DFT results

compound	space group	system	method	result
Nb$_{2}$Mo$_{3}$	#166	at 4 GPa	HSE06	calculated bandgap energy 0.00 eV
Li$_{3}$AgCl$_{4}$	#160	+2% biaxial strain in the (0001) plane, other dimensions held	DD-PBE0	calculated E$_{g}$ (direct) 6.094 eV